First-principles data

non-crystalline In2O3, O atom (neighbours In at 2.07 Å (which has 5 O), In at 2.08 Å (5 O), In at 2.11 Å (4 O)), sample 7, generated by quenching, no defect introduced, smeared by 1 eV, energy axis anchored to the peak position measured for ZnO by LAK with a full core hole on r2SCAN geometries (remark: not checked against measurements; a learned potential made the glass) => oxygen K-edge photoabsorption cross section at peak 1 of 4 1.08 Mb, O K-edge XAS peak cross-section (peak 2 of 4) 0.67 Mb, O K-edge XANES peak cross-section (peak 3 of 4) 0.49 Mb, σ_peak (O K-edge, peak 4 of 4) 0.51 Mb
amorphous Ga-Zn-O with Ga:Zn = 1:1, O atom (neighbours Ga at 1.89 Å (which has 4 O), Ga at 1.90 Å (4 O), Zn at 2.14 Å (4 O), Zn at 2.28 Å (5 O)), sample 4, generated by quenching, no defect introduced, smeared by 1 eV, energy axis anchored to the peak position measured for ZnO by r2SCAN with half a core hole (remark: not checked against measurements; a learned potential made the glass) => oxygen K-edge photoabsorption cross section at peak 1 of 2 1.51 Mb, O K-edge XAS peak cross-section (peak 2 of 2) 1.30 Mb
amorphous oxide with a metal composition of In:Ga:Zn = 2:3:1, O atom (neighbours Ga at 1.86 Å (which has 4 O), Ga at 1.91 Å (4 O), In at 2.10 Å (5 O); 1.48 Å from the defect) at an O vacancy (charge +2; the missing O was bonded to 1 In and 2 Ga; nearest metals Ga at 1.9 Å, In at 2.0 Å, Ga at 2.2 Å, In at 2.9 Å and Ga at 3.6 Å), 1 eV smearing, energy calibration from the experimental ZnO peak position by r2SCAN with half a core hole (remark: not checked against measurements; a learned potential made the glass; includes a lasting rearrangement of the glass) => oxygen K-edge photoabsorption cross section at peak 1 of 4 0.90 Mb, O K-edge XAS peak cross-section (peak 2 of 4) 1.18 Mb, O K-edge XANES peak cross-section (peak 3 of 4) 0.94 Mb, σ_peak (O K-edge, peak 4 of 4) 0.44 Mb
amorphous In-Zn oxide (In:Zn = 5:1), O atom (neighbours In at 2.02 Å (which has 4 O), In at 2.12 Å (6 O), In at 2.18 Å (6 O)), defect-free, quenched sample 1, 1 eV broadening, energy scale calibrated to ZnO's measured peak by r2SCAN with half a core hole (remark: not checked against measurements; a learned potential made the glass) => oxygen K-edge photoabsorption cross section at peak 1 of 2 1.00 Mb, O K-edge XAS peak cross-section (peak 2 of 2) 0.99 Mb
amorphous oxide with a metal composition of In:Ga:Zn = 3:2:1, mean spectrum of 8 random O atoms, sample 5, generated by quenching, no defect introduced, smeared by 1 eV, energy axis anchored to the peak position measured for ZnO by LAK with a full core hole on r2SCAN geometries (remark: not checked against measurements; a learned potential made the glass) => peak photoabsorption cross section in the single-peaked O K-edge spectrum 0.93 Mb
amorphous Ga-Zn-O with Ga:Zn = 5:1, O atom (neighbours Ga at 1.77 Å (which has 4 O), Ga at 1.79 Å (5 O)), sample 1, generated by quenching, no defect introduced, smeared by 1 eV, energy axis anchored to the peak position measured for ZnO by LAK with a full core hole on r2SCAN geometries (remark: not checked against measurements; a learned potential made the glass) => oxygen K-edge photoabsorption cross section at peak 1 of 2 0.87 Mb, O K-edge XAS peak cross-section (peak 2 of 2) 0.83 Mb
amorphous Ga-Zn-O with Ga:Zn = 2:1, mean spectrum of 8 random O atoms, sample 6, generated by quenching, no defect introduced, smeared by 1 eV, energy axis anchored to the peak position measured for ZnO by r2SCAN with a full core hole (remark: not checked against measurements; a learned potential made the glass) => peak photoabsorption cross section in the single-peaked O K-edge spectrum 1.09 Mb
amorphous InGaZnO4 (cooled at 270 K/ps), O atom (neighbours Zn at 1.89 Å (which has 4 O), Zn at 1.90 Å (4 O), Zn at 1.99 Å (4 O), Zn at 2.10 Å (5 O)), defect-free, quenched sample 6, 1 eV broadening, energy scale calibrated to ZnO's measured peak by r2SCAN with half a core hole (remark: not checked against measurements; a learned potential made the glass) => oxygen K-edge photoabsorption cross section at peak 1 of 4 0.79 Mb, O K-edge XAS peak cross-section (peak 2 of 4) 1.09 Mb, O K-edge XANES peak cross-section (peak 3 of 4) 1.13 Mb, σ_peak (O K-edge, peak 4 of 4) 0.62 Mb
amorphous Ga-Zn-O with Ga:Zn = 1:2, O atom (neighbours Ga at 1.81 Å (which has 4 O), Zn at 1.90 Å (4 O), Zn at 1.95 Å (5 O)), sample 2, generated by quenching, no defect introduced, smeared by 1 eV, energy axis anchored to the peak position measured for ZnO by r2SCAN with a full core hole (remark: not checked against measurements; a learned potential made the glass) => oxygen K-edge photoabsorption cross section at peak 1 of 2 1.06 Mb, O K-edge XAS peak cross-section (peak 2 of 2) 0.88 Mb
amorphous In-Zn oxide (In:Zn = 1:2), O atom (neighbours Zn at 1.98 Å (which has 4 O), Zn at 2.04 Å (4 O), Zn at 2.06 Å (4 O), In at 2.17 Å (6 O)), defect-free, quenched sample 7, 1 eV broadening, energy scale calibrated to ZnO's measured peak by LAK with a full core hole on r2SCAN geometries (remark: not checked against measurements; a learned potential made the glass) => oxygen K-edge photoabsorption cross section at peak 1 of 3 0.91 Mb, O K-edge XAS peak cross-section (peak 2 of 3) 1.01 Mb, O K-edge XANES peak cross-section (peak 3 of 3) 0.43 Mb
amorphous In-Zn-O with In:Zn = 2:1, O atom (neighbours In at 2.07 Å (which has 5 O), In at 2.14 Å (6 O), In at 2.20 Å (6 O)), sample 5, generated by quenching, no defect introduced, smeared by 1 eV, energy axis anchored to the peak position measured for ZnO by r2SCAN with a full core hole (remark: not checked against measurements; a learned potential made the glass) => oxygen K-edge photoabsorption cross section at peak 1 of 2 1.02 Mb, O K-edge XAS peak cross-section (peak 2 of 2) 0.61 Mb